| formula | space group | system | method | remark | result |
|---|---|---|---|---|---|
| zinc blende GaP | #216 | lithium at the gallium position (LiGa), total spin moment of 1 μB in the -1 charge state and 0 μB in the -2 charge state | r²SCAN + one-dimensional multiphonon theory with HSE06 coupling | depends on the cell's size; from an extrapolated curve; other routes probably dominate; such values missed their lab check badly, and real capture can be far faster | direct non-radiative multiphonon capture cross-section for holes at room temperature, defect initially in charge state -2 6.7e-16 cm² |
| ordered Hf0.5Zr0.5O2 | #7 | aluminum-hydrogen pair (Al_Zr–H_i), total spin moment of 0 μB in the 0 charge state and 1 μB in the -1 charge state | HISS + one-dimensional multiphonon theory with HSE06 coupling | one charge is never the lowest (negative U); such values missed their lab check badly, and real capture can be far faster | direct MPE electron capture cross section at room temperature (initial charge 0) 1.3e-15 cm² |
| rutile TiO2 | - | mercury at the titanium position (HgTi), total spin moment of 0 μB in the +2 charge state and 1 μB in the +1 charge state | HISS + one-dimensional multiphonon theory with HSE06 coupling | one charge is never the lowest (negative U); depends on the cell's size; other routes probably dominate; such values missed their lab check badly, and real capture can be far faster | direct MPE electron capture cross section at room temperature (initial charge +2) 6.9e-20 cm² |
| quartz (SiO2) | #154 | interstitial fluorine (F_i), total spin moment of 1 μB in the 0 charge state and 0 μB in the -1 charge state | HSE06 + one-dimensional multiphonon theory | near or past the s-wave limit, so it only shows fast capture; depends on where the coupling is taken; such values missed their lab check badly, and real capture can be far faster | direct non-radiative multiphonon capture cross-section for holes at room temperature, defect initially in charge state -1 2.2e-14 cm²; direct non-radiative multiphonon capture cross-section for holes at 150 K, defect initially in charge state -1 3.8e-14 cm²; direct non-radiative multiphonon capture cross-section for holes at 450 K, defect initially in charge state -1 1.9e-14 cm²; hole capture coefficient C_p at room temperature by direct multiphonon capture, initial charge state -1 1.3e-07 cm³/s; E_a of the hole-capture cross-section σ_p(T) around 300 K (initial charge state q = -1) -0.02 eV |
| beta-Si3N4 | - | vacancy-hydrogen pair (V_N–H_i), at the N site with 3 Si neighbors (average distance 1.73 Å), spin moment 0 μB in the +2 charge state and 1 μB in the +1 charge state | r²SCAN + one-dimensional multiphonon theory with HSE06 coupling | one charge is never the lowest (negative U); other routes probably dominate; depends on where the coupling is taken; such values missed their lab check badly, and real capture can be far faster | direct non-radiative multiphonon capture cross-section for holes at room temperature, defect initially in charge state +1 3.5e-20 cm² |
| diamond cubic Si | - | germanium-carbon pair (Ge_Si–C_i), total spin moment of 1 μB in the +1 charge state and 0 μB in the 0 charge state | r²SCAN + one-dimensional multiphonon theory with HSE06 coupling | other routes probably dominate; such values missed their lab check badly, and real capture can be far faster | direct MPE electron capture cross section at room temperature (initial charge +1) 1.7e-21 cm² |
| baddeleyite-type HfO2 | - | vacancy-hydrogen pair (V_O–H_i), O site type: 3 × Hf at mean 2.08 Å, spin polarization 1 μB at q = +2 and 0 μB at q = +1, metastable minimum used for q = +1 | r²SCAN + one-dimensional multiphonon theory with HSE06 coupling | one charge is never the lowest (negative U); the pair isn't bound at some charges; other routes probably dominate; such values missed their lab check badly, and real capture can be far faster | direct MPE electron capture cross section at room temperature (initial charge +2) 2.6e-15 cm² |
| wurtzite GaN | - | boron-calcium pair (BGa–CaGa), total spin moment of 2 μB in the +1 charge state and 1 μB in the 0 charge state | HISS + one-dimensional multiphonon theory with HSE06 coupling | the same atoms are lower as another defect; such values missed their lab check badly, and real capture can be far faster | direct non-radiative multiphonon capture cross-section for holes at room temperature, defect initially in charge state 0 1.2e-14 cm² |
| diamond-cubic Ge | #227 | indium-vacancy pair (InGe–VGe), total spin moment of 1 μB in the -2 charge state and 0 μB in the -3 charge state | HSE06 + one-dimensional multiphonon theory | it has rearranged away from the named sites; depends on the cell's size; other routes probably dominate; such values missed their lab check badly, and real capture can be far faster | direct MPE electron capture cross section at room temperature (initial charge -2) 1.8e-22 cm²; direct MPE electron capture cross section at 150 K (initial charge -2) 3.7e-24 cm²; direct MPE electron capture cross section at 450 K (initial charge -2) 1.6e-21 cm²; electron trapping coefficient at room temperature via direct multiphonon emission, trap charge state -2 prior to capture 4.7e-15 cm³/s; E_a of the electron capture cross section around 300 K, defect initially in charge state -2 0.15 eV |
| zinc-blende CdTe | F-43m | F on Te's site, net spin 1 μB at charge 0 and 0 μB at charge -1 | HSE06 + one-dimensional multiphonon theory | one charge is never the lowest (negative U); it has rearranged away from the named sites; from an extrapolated curve; other routes probably dominate; such values missed their lab check badly, and real capture can be far faster | direct non-radiative multiphonon capture cross-section for holes at room temperature, defect initially in charge state -1 1.2e-16 cm²; direct non-radiative multiphonon capture cross-section for holes at 150 K, defect initially in charge state -1 5.1e-18 cm²; direct non-radiative multiphonon capture cross-section for holes at 450 K, defect initially in charge state -1 5.2e-16 cm²; hole capture coefficient C_p at room temperature by direct multiphonon capture, initial charge state -1 1.5e-09 cm³/s; E_a of the hole-capture cross-section σ_p(T) around 300 K (initial charge state q = -1) 0.11 eV |
| rock salt MgO | - | nitrogen at the oxygen position (NO), total spin moment of 1 μB in the +2 charge state and 2 μB in the +1 charge state | DD-r²SCAN + one-dimensional multiphonon theory with HSE06 coupling | one charge is never the lowest (negative U); one vibration describes it poorly; the carrier moves to other atoms on the way, and a lower barrier may exist; other routes probably dominate; such values missed their lab check badly, and real capture can be far faster | direct MPE electron capture cross section at room temperature (initial charge +2) 2.9e-17 cm² |
| zinc blende GaAs | - | silver at the gallium position (AgGa), total spin moment of 2 μB in the 0 charge state and 1 μB in the -1 charge state | HSE06 + one-dimensional multiphonon theory | from an extrapolated curve; other routes probably dominate; such values missed their lab check badly, and real capture can be far faster | direct non-radiative multiphonon capture cross-section for holes at room temperature, defect initially in charge state -1 1.9e-15 cm²; direct non-radiative multiphonon capture cross-section for holes at 150 K, defect initially in charge state -1 3.3e-16 cm²; direct non-radiative multiphonon capture cross-section for holes at 450 K, defect initially in charge state -1 4.9e-15 cm²; hole capture coefficient C_p at room temperature by direct multiphonon capture, initial charge state -1 2.9e-08 cm³/s; E_a of the hole-capture cross-section σ_p(T) around 300 K (initial charge state q = -1) 0.07 eV |
| 3C-SiC | F-43m | Ir on Si's site, net spin 0 μB at charge +1 and 1 μB at charge 0 | r²SCAN + one-dimensional multiphonon theory with HSE06 coupling | near or past the s-wave limit, so it only shows fast capture; such values missed their lab check badly, and real capture can be far faster | direct MPE electron capture cross section at room temperature (initial charge +1) 2.5e-13 cm² |
| monoclinic ZrO2 | #14 | platinum at the zirconium position (PtZr), net magnetization 1 μB (q = -1), 0 μB (q = -2), metastable geometry for q = -2 | HSE06 + one-dimensional multiphonon theory | one charge is never the lowest (negative U); depends on where the coupling is taken; such values missed their lab check badly, and real capture can be far faster | direct MPE electron capture cross section at room temperature (initial charge -1) 1.5e-17 cm²; direct MPE electron capture cross section at 150 K (initial charge -1) 3.5e-18 cm²; direct MPE electron capture cross section at 450 K (initial charge -1) 2.8e-17 cm²; electron trapping coefficient at room temperature via direct multiphonon emission, trap charge state -1 prior to capture 9.8e-11 cm³/s; E_a of the electron capture cross section around 300 K, defect initially in charge state -1 0.05 eV |
| rutile GeO2 | #136 | nitrogen at the oxygen position (NO), net magnetization 1 μB (q = +4), 0 μB (q = +3), metastable geometry for q = +3 | HSE06 + one-dimensional multiphonon theory | it has rearranged away from the named sites; the same atoms are lower as another defect; one charge is never the lowest (negative U); from an extrapolated curve; other routes probably dominate; depends on where the coupling is taken; such values missed their lab check badly, and real capture can be far faster | direct MPE electron capture cross section at room temperature (initial charge +4) 2.2e-17 cm²; direct MPE electron capture cross section at 150 K (initial charge +4) 1.1e-17 cm²; direct MPE electron capture cross section at 450 K (initial charge +4) 5.4e-17 cm²; electron trapping coefficient at room temperature via direct multiphonon emission, trap charge state +4 prior to capture 4.9e-10 cm³/s; E_a of the electron capture cross section around 300 K, defect initially in charge state +4 0.05 eV |
| wurtzite ZnO | P63mc | Au on Zn's site, net spin 0 μB at charge +1 and 1 μB at charge 0 | r²SCAN + one-dimensional multiphonon theory with HSE06 coupling | one vibration describes it poorly; from an extrapolated curve; such values missed their lab check badly, and real capture can be far faster | direct non-radiative multiphonon capture cross-section for holes at room temperature, defect initially in charge state 0 2.8e-17 cm² |
| tetragonal SrTiO3 | #140 | copper at the titanium position (CuTi), total spin moment of 0 μB in the +1 charge state and 1 μB in the 0 charge state | HSE06 + one-dimensional multiphonon theory | a lower electronic state was found; depends on the cell's size; may include a distortion of the host itself; other routes probably dominate; such values missed their lab check badly, and real capture can be far faster | direct MPE electron capture cross section at room temperature (initial charge +1) 5e-21 cm²; direct MPE electron capture cross section at 150 K (initial charge +1) 9.4e-22 cm²; direct MPE electron capture cross section at 450 K (initial charge +1) 2.2e-20 cm²; electron trapping coefficient at room temperature via direct multiphonon emission, trap charge state +1 prior to capture 5.7e-14 cm³/s; E_a of the electron capture cross section around 300 K, defect initially in charge state +1 0.09 eV |
| zinc blende ZnSe | #216 | germanium at the zinc position (GeZn), total spin moment of 0 μB in the +2 charge state and 1 μB in the +1 charge state | r²SCAN + one-dimensional multiphonon theory with HSE06 coupling | other routes probably dominate; depends on where the coupling is taken; such values missed their lab check badly, and real capture can be far faster | direct non-radiative multiphonon capture cross-section for holes at room temperature, defect initially in charge state +1 5e-20 cm² |
| zinc-blende ZnS | F-43m | vacancy of Zn, net spin 1 μB at charge -1 and 0 μB at charge -2 | HISS + one-dimensional multiphonon theory with HSE06 coupling | one charge is never the lowest (negative U); from an extrapolated curve; other routes probably dominate; such values missed their lab check badly, and real capture can be far faster | direct non-radiative multiphonon capture cross-section for holes at room temperature, defect initially in charge state -2 2.6e-17 cm² |
| molybdenite (MoS2) | #194 | rhenium at the molybdenum position (ReMo), total spin moment of 0 μB in the +1 charge state and 1 μB in the 0 charge state | r²SCAN + one-dimensional multiphonon theory with HSE06 coupling | other routes probably dominate; such values missed their lab check badly, and real capture can be far faster | direct non-radiative multiphonon capture cross-section for holes at room temperature, defect initially in charge state 0 1.4e-20 cm² |
| bixbyite Y2O3 | - | nickel at the yttrium position (NiY), Y site type: 6 × O at mean 2.28 Å, spin polarization 2 μB at q = -1 and 1 μB at q = -2, metastable minimum used for q = -1 | DD-r²SCAN + one-dimensional multiphonon theory with HSE06 coupling | one vibration describes it poorly; a real capture probably passes through an excited state; such values missed their lab check badly, and real capture can be far faster | direct MPE electron capture cross section at room temperature (initial charge -1) 2.1e-18 cm² |
| rutile SnO$_2$ | - | Re at the Sn position, net spin 0 μB at charge +3 and 1 μB at charge +2 | r²SCAN + one-dimensional multiphonon theory with HSE06 coupling | one charge would lose its carrier to a band; other routes probably dominate; such values missed their lab check badly, and real capture can be far faster | direct MPE electron capture cross section at room temperature (initial charge +3) 2.2e-18 cm² |
| bixbyite In2O3 | - | fluorine-vacancy pair (FO–VIn), at the In site with 6 O neighbors (average distance 2.19 Å), spin moment 2 μB in the +2 charge state and 1 μB in the +1 charge state | HSE06 + one-dimensional multiphonon theory | the same atoms are lower as another defect; the carrier changes its orbital on the way; other routes probably dominate; such values missed their lab check badly, and real capture can be far faster | direct MPE electron capture cross section at room temperature (initial charge +2) 3.1e-16 cm²; direct MPE electron capture cross section at 150 K (initial charge +2) 8.3e-17 cm²; direct MPE electron capture cross section at 450 K (initial charge +2) 7.9e-16 cm²; electron trapping coefficient at room temperature via direct multiphonon emission, trap charge state +2 prior to capture 7.7e-09 cm³/s; E_a of the electron capture cross section around 300 K, defect initially in charge state +2 0.06 eV |
| hexagonal BN | - | silicon at the boron position (SiB), total spin moment of 0 μB in the +1 charge state and 1 μB in the 0 charge state | r²SCAN + one-dimensional multiphonon theory with HSE06 coupling | one vibration describes it poorly; from an extrapolated curve; near or past the s-wave limit, so it only shows fast capture; such values missed their lab check badly, and real capture can be far faster | direct MPE electron capture cross section at room temperature (initial charge +1) 2.9e-13 cm² |
| monoclinic InGaZnO4 | #10 | lithium-lithium pair (LiZn–LiZn), cation-ordered structure, total magnetic moment 1 μB for q = -1 and 0 μB for q = -2 | HISS + one-dimensional multiphonon theory with HSE06 coupling | the pair isn't bound at some charges; the carrier changes its orbital on the way; from an extrapolated curve; other routes probably dominate; such values missed their lab check badly, and real capture can be far faster | direct non-radiative multiphonon capture cross-section for holes at room temperature, defect initially in charge state -2 1.8e-15 cm² |
| wurtzite AlN | - | arsenic at the aluminum position (AsAl), total spin moment of 0 μB in the 0 charge state and 1 μB in the -1 charge state | HISS + one-dimensional multiphonon theory with HSE06 coupling | one charge is never the lowest (negative U); the carrier changes its orbital on the way; from an extrapolated curve; depends on where the coupling is taken; such values missed their lab check badly, and real capture can be far faster | direct MPE electron capture cross section at room temperature (initial charge 0) 5.7e-15 cm² |
| ceria (CeO2) | - | missing oxygen atom (VO), total spin moment of 0 μB in the +2 charge state and 1 μB in the +1 charge state | r²SCAN + one-dimensional multiphonon theory with HSE06 coupling | depends on the cell's size; near or past the s-wave limit, so it only shows fast capture; such values missed their lab check badly, and real capture can be far faster | direct MPE electron capture cross section at room temperature (initial charge +2) 3.8e-15 cm² |
| hexagonal La2O3 | P-3m1 | Cr on La's site, net spin 2 μB at charge +1 and 3 μB at charge 0 | HSE06 + one-dimensional multiphonon theory | from an extrapolated curve; other routes probably dominate; such values missed their lab check badly, and real capture can be far faster | direct MPE electron capture cross section at room temperature (initial charge +1) 2.7e-15 cm²; direct MPE electron capture cross section at 150 K (initial charge +1) 2.7e-15 cm²; direct MPE electron capture cross section at 450 K (initial charge +1) 3e-15 cm²; electron trapping coefficient at room temperature via direct multiphonon emission, trap charge state +1 prior to capture 3.1e-08 cm³/s; E_a of the electron capture cross section around 300 K, defect initially in charge state +1 0.01 eV |
| β-Ga2O3 | #12 | hafnium-vacancy pair (HfGa–VGa), first Ga site 4-coordinate by O, mean 1.84 Å, second Ga site 4-coordinate by O, mean 1.84 Å, spin-only moments 2 μB (charge +2) and 1 μB (charge +1) | DD-r²SCAN + one-dimensional multiphonon theory with HSE06 coupling | one charge is never the lowest (negative U); the pair isn't bound at some charges; the carrier changes its orbital on the way; one vibration describes it poorly; the host also self-traps holes; from an extrapolated curve; other routes probably dominate; the repulsion is overstated; such values missed their lab check badly, and real capture can be far faster | direct non-radiative multiphonon capture cross-section for holes at room temperature, defect initially in charge state +1 9.3e-21 cm² |
| α-Al2O3 | #167 | zinc-hydrogen pair (Zn_Al–H_i), total spin moment of 2 μB in the +2 charge state and 1 μB in the +1 charge state | DD-r²SCAN + one-dimensional multiphonon theory with HSE06 coupling | it has rearranged away from the named sites; one vibration describes it poorly; the carrier changes its orbital on the way; from an extrapolated curve; such values missed their lab check badly, and real capture can be far faster | direct non-radiative multiphonon capture cross-section for holes at room temperature, defect initially in charge state +1 3.7e-18 cm² |